Simulation summary

r²SCAN molecular dynamics run on hydroxylated α-Al2O3(0001), with 15.3 bridging OH per nm², recoil ejection of OH from the surface, kick along the outward normal to the group OH as a whole, which has 2 O-Al bonds to the surface and whose O lies 0.86 Å below the highest atom, 1.37 nm² cell at 0 K, one trajectory after a recoil of 8.56 eV (remark: the fragment may still share charge with the slab where its flight was stopped) finished: Δz of OH at 49.03 fs = 3.54 Å, Δz of OH at 57.86 fs = 4.00 Å
r²SCAN molecular dynamics run on amorphous SiO2 with 1.4 free OH per nm², recoil ejection of OH from the surface, kick along the outward normal to the group OH as a whole, which has 1 O-Si bond to the surface and whose O lies 0.11 Å below the highest atom, 1.45 nm² cell at 0 K, one trajectory after a recoil of 8.042 eV (remark: a learned potential made the glass) finished: Δz of OH at 5.78 fs = 0.54 Å, Δz of OH at 12.34 fs = 1.06 Å, Δz of OH at 20.22 fs = 1.57 Å, Δz of OH at 29.21 fs = 2.00 Å, Δz of OH at 44.21 fs = 2.52 Å, Δz of OH at 65.21 fs = 3.02 Å
r²SCAN molecular dynamics run on aminated monoclinic HfO2(001), with 3.8 bridging NH2 and 3.8 bridging OH per nm², recoil ejection of OH from the surface, 8.422 eV of recoil energy imparted along the outward normal to the entire OH moiety, attached via 2 O–Hf bonds with its O lying 1.69 Å beneath the topmost atom, 1.06 nm² simulation cell, 0 K, single run finished: Δz of OH at 51.53 fs = 3.50 Å, Δz of OH at 63.35 fs = 4.03 Å, Δz of OH at 75.2 fs = 4.53 Å